Calculated properties

r²SCAN gives Ca2Ba2SeSTe2 [Pm] (1/1 SL) a crystallographic density D_x of 4.458 g/cm3, an average nearest-neighbor distance of 3.108 Å, a lattice parameter a of 7.908 Å, a b of 4.546 Å, a c lattice constant of 7.913 Å and a ∠(a, c) of the conventional cell of 109.3 deg.

r²SCAN+D3(BJ) predicts that TaZrSTe3 [P3m1] has a crystallographic density D_x of 7.065 g/cm3, an average nearest-neighbor distance of 2.733 Å, a lattice parameter a of 3.759 Å, a c lattice constant of 13.20 Å and a mean bond length at the S site for 3-fold coordination of 2.551 Å.

r²SCAN gives InGaAl2Sb2As2 [P2] (1 + 1 superlattice) a crystallographic density D_x of 5.933 g/cm3, an average nearest-neighbor distance of 2.668 Å, a lattice parameter a of 3.141 Å, a b of 7.552 Å, a c lattice constant of 7.455 Å and a ∠(a, c) of the conventional cell of 90.02 deg.

r²SCAN predicts that Zr3N (zirconium nitride) [R-3c] has a crystallographic density D_x of 6.541 g/cm3, an average nearest-neighbor distance of 2.266 Å, a lattice parameter a of 5.670 Å, a c lattice constant of 15.74 Å and a mean bond length at the Zr site for 2-fold coordination of 2.266 Å.

HSE gives BaSrO2 [P-6m2] (1 + 1 superlattice) a crystallographic density D_x of 5.734 g/cm3, an average nearest-neighbor distance of 2.631 Å, a lattice parameter a of 3.661 Å, a c lattice constant of 6.410 Å, a mean bond length at the Ba site for 6-fold coordination of 2.697 Å and a mean bond length at the Sr site for 6-fold coordination of 2.609 Å.

r²SCAN predicts that Cu2SiGeAs2S2 [R3m] (2/2 SL) has a crystallographic density D_x of 4.697 g/cm3, an average nearest-neighbor distance of 2.249 Å, a lattice parameter a of 3.807 Å, a c lattice constant of 74.64 Å, a mean bond length at the Ge site for 4-fold coordination of 2.392 Å and a mean bond length at the Si site for 4-fold coordination of 2.342 Å.

r²SCAN predicts that Fe2Ni5Pd5 [Pmma] (2 + 2 superlattice) has a crystallographic density D_x of 10.17 g/cm3, an average nearest-neighbor distance of 2.495 Å, a lattice parameter a of 11.18 Å, a b of 3.761 Å, a c lattice constant of 7.281 Å and a mean bond length at the Ni site for 12-fold coordination of 2.570 Å.

r²SCAN predicts that Ir2GaGe (iridium gallium germanide) [Pmc21] (1/1 SL) has a crystallographic density D_x of 14.55 g/cm3, an average nearest-neighbor distance of 2.508 Å, a lattice parameter a of 3.051 Å, a b of 6.687 Å, a c lattice constant of 5.892 Å and a mean bond length at the Ga site for 10-fold coordination of 2.701 Å.